At the HSE06 level, an O vacancy near the interface of nitrided SiO2 on Si0.75Ge0.25(110) strained to Si (0.6 Å into the amorphous SiO2 from interface 1, at a site bonded to 2 Si) (remark: one site in one model) shows a total spin magnetization in charge state 0 of 0.00 μB and a d(Si–Si), shortest across the vacancy in the 0 charge state of 2.43 Å.

At the HSE06 on r2SCAN geometries level, the O atom (of those within 4 Å) whose 1s level changes most at an O vacancy (charge 0) in InGaZnO4 (amorphous, low density, 5.24 g/cm³) (remark: such values missed their lab check; a learned potential made the glass; some sites aren't minima in HSE06; some sites include a lasting rearrangement of the glass) shows a ⟨abs(C_Q)⟩ of ¹⁷O over 8 sites bonded to 1 In, 1 Ga and 1 Zn of 4.79 MHz.

According to r2SCAN on r2SCAN+rVV10 geometries, one H2 molecule in amorphous phase of In2O3 (at one cell's lowest site, centred 2.14 Å from the nearest atom of the undisturbed glass, closest contact H to O 1.98 Å) (remark: not checked against measurements; a learned potential made the glass; for the intact gas, which may also react with the glass) has an E(host + dissolved gas) − E(host) − E(free gas) of 0.72 eV.

According to RPBE//rev-vdW-DF2, the elementary step HCOOH* → CHOH* + O* on CO-covered Mo(110) with 7.1 preadsorbed CO per nm² (1.12 nm² cell) (remark: the barrier may be far too high, as the top wasn't joined to the reactant; any barrier to entering the layer is left out; no saddle, as the path falls straight to the products; the top lies below the separated reactants or products) has a peak energy of the proposed reaction pathway with respect to the gaseous reactant of -0.21 eV.

According to r2SCAN, helium trapped by the nitrogen vacancy in titanium aluminum nitride TiAlN2 (I4_1/amd) (remark: not checked against measurements) has a log10 of the vacancy concentration per host atom required to trap 50% of the He at 100 °C of -20.3, a log10 of the vacancy concentration per host atom required to trap 50% of the He at 400 °C of -11.5 and a log10 of the vacancy concentration per host atom required to trap 50% of the He at 800 °C of -7.4.

According to HSE06 on r2SCAN geometries, a Zn atom (bonded to 4 O; 3.26 Å from the defect) at an O vacancy holding one H (charge -1; as H on metal; the missing O was bonded to 2 In and 2 Zn; nearest metals In at 1.4 Å, In at 2.3 Å, Zn at 2.4 Å, Zn at 3.1 Å and Zn at 3.1 Å) in amorphous oxide with a metal composition of In:Ga:Zn = 2:1:3 (remark: such values missed their lab check; a learned potential made the glass; it may ionize in a larger cell; metals trap two of the electrons, and in HSE06 such forms are almost never as stable as charge +1) has a ⁶⁷Zn quadrupolar coupling constant C_Q of 31.8 MHz.

According to r2SCAN, a substitutional Mg impurity at the Si site (MgSi) in 4H-SiC (4H polytype, charge -1, nearly C3v symmetry, local vibrational mode: the 3rd highest of 4, mostly of atoms other than the defect's Mg, in a phonon gap) (remark: its lab check passed, but had no case like this) has an ω_harm of 683 1/cm, a harmonic vibrational frequency (96-site supercell, single k-point) of 709 1/cm, an ω_harm (²⁶Mg substituted for ²⁴Mg at the defect Mg) of 682 1/cm and an ω_harm (one ¹²C → ¹³C, 2.09 Å from defect Mg) of 668 1/cm.

According to ωB97M-V/SMD//B3LYP-D4, the first transition state in the aqueous cleavage of the Sn-O bond of Sn(OH)3-OZn(OH)(H2O)2 (a cluster model of an oxide of In, Ga, Zn or Sn, such as IGZO or ITO) by H2O2 (keeping its O-O bond) (3 further explicit waters, etchant at 1 mol/L, a path on which the metal first binds the new group; at this point: Sn-O forms) has a Sn(central)–O(leaving) Wiberg index of 0.48, an IAO partial charge of the central Sn of 1.96 e, a leaving-oxygen IAO charge of -0.99 e and a WBI of the forming Sn–O bond of 0.05.

According to HSE06-D3(BJ)//r2SCAN+rVV10, the ligand transfer F* + Al(CH3)3 → CH3* + AlF(CH3)2, which hands CH3 to a top Hf atom (originally bonded to 5 F and 3 O) on F-covered monoclinic HfO2(-111), 18.3 F atoms/nm² (1.31 nm² cell) (remark: r2SCAN+rVV10 missed its lab check on barriers; a higher saddle may lie on the way; a more strongly bound state lies off this path; the starting site has a lower form; the surface is metastable, as it has a lower form) has an overall activation energy with desorption included, taken as the largest climb from any state to a later one of 1.66 eV.

According to optB88-vdW on rev-vdW-DF2 geometries, an ordered monolayer of C6H6O (R-OH → RO* + H*, R = phenyl, H* on a surface anion) on bare monoclinic ZrO2(001) (remark: this kind of calculation missed its lab check) has a more stable of the coverages 2.48 and 3.73 by energy per molecule of 2.48 molecules/nm².

At the r2SCAN level, dissolved V in W2C (P-31m) (rich limits set by the pure elements or spontaneous vacancies, ignoring other compounds) (remark: this method missed its lab check) shows a W-rich equilibrium activation enthalpy of diffusion via V_W, with its most stable site as the zero of energy of 4.00 eV and an activation energy for W-vacancy-mediated diffusion at equilibrium under C-rich conditions, referenced to the most stable site of 3.96 eV.

At the RPBE//rev-vdW-DF2 level, CH3NH2(ads) → CH2NH2(ads) + H(ads) on tetragonal MoSi2(110) (Mo/Si termination) shows a forward activation barrier from the adsorbed reactant of 1.63 eV and an apparent activation barrier, referenced to the gas-phase reactant of 0.93 eV.

At the HSE06 level, Ga on As's site near the interface of HfO2 on GaAs(110) (5.2 Å into the GaAs from interface 1, the upper (110) face of GaAs against HfO2, at a site bonded to 4 Ga) (remark: one site in one model; this method missed its lab check) shows a vertical transition level relative to the valence band maximum of GaAs, q = +1 → 0 of 0.32 eV, a lattice relaxation energy following the vertical +1 → 0 transition of 0.28 eV, a vertical transition level relative to the valence band maximum of GaAs, q = 0 → +1 of -0.15 eV, a lattice relaxation energy following the vertical 0 → +1 transition of 0.20 eV and a ΔQ = (Σ mi ΔR_i²)^½ between charge states +1 and 0 of 2.9 amu^½ Å.

At the ωB97M-V//ωB97X-D3(BJ) level, the gas-phase dissociation AlMe2(hmds)⁻ → AlMe2 + hmds⁻ (hmds: bis(trimethylsilyl)amido) (remark: not checked against measurements; the ion is at best metastable) shows a dissociation energy at 0 K of 2.22 eV.

At the rev-vdW-DF2 level, SiH3Cl on the Si-terminated CoSi2(111) surface bearing 3.4 acetylacetonate ligands per nm² (1.49 nm² cell, acac: acetylacetonate) (remark: this method missed its lab check on clean surfaces; the layer has a lower arrangement that the search missed; the clean surface's cell may differ in width) shows a ΔE_ads relative to the clean surface (positive = weaker adsorption) of 0.06 eV.

At the ωB97M-V//ωB97X-D3(BJ) level, the gas-phase ligand-exchange reaction Mo(CH3)3F3 + Al(CH3)3 → Mo(CH3)4F2 + Al(CH3)2F (remark: not checked against measurements) shows a ΔH of reaction at 298 K of -77.8 kJ mol⁻¹, a Gibbs free energy of reaction at 100 °C and 1 bar of -75.7 kJ mol⁻¹, a Gibbs free energy of reaction at 200 °C and 1 bar of -75.2 kJ mol⁻¹, a Gibbs free energy of reaction at 300 °C and 1 bar of -74.8 kJ mol⁻¹ and a Gibbs free energy of reaction at 400 °C and 1 bar of -74.3 kJ mol⁻¹.